Calculated properties

A complex of a native O interstitial and a substitutional Si impurity at the Al site (O(i)–Si(Al)) in alpha-aluminum oxide (0 charge state, S = 1/2, symmetry close to C1) was studied in r2SCAN on HSE06 geometries (remark: this charge is never the stable one), where its net spin on all the Al atoms equals -0.01 electrons, its net spin on all the O atoms equals 1.01 electrons and its net spin on all the Si atoms equals 0.01 electrons. Within PBEsol on HSE06 geometries, a substitutional Tc impurity at the Al site (Tc(Al)) in wurtzite aluminum nitride [P63mc, No. 186] (q = +1, S = 1/2, approximate Cs symmetry) is found to have a net spin on all the Al atoms of 0.07 electrons, a net spin on all the N atoms of 0.21 electrons and a net spin on all the Tc atoms of 0.72 electrons.